compound & symmetry & system & theory & remark & result \\
\hline
VCu & P4/mmm & - & MS2 & doubtful: it relaxed to a cell whose proportions differ from the given one's by over 8% & heat of formation 0.09 eV atom⁻¹ \\
Ti5Mo & Cmmm & - & DFT (PBEsol) & - & heat of formation -0.03 eV atom⁻¹ \\
CaGeF6 & R-3 & on the lattice of SrGeF6 & HSE06 hybrid DFT & doubtful & computed smallest valence-to-conduction band gap at the same k-point 8.360 eV \\
BaAg2TiF8 & P2/m & at 4 GPa & DFT (PBEsol) & without LO-TO splitting & highest Γ-point phonon frequency 586 1/cm \\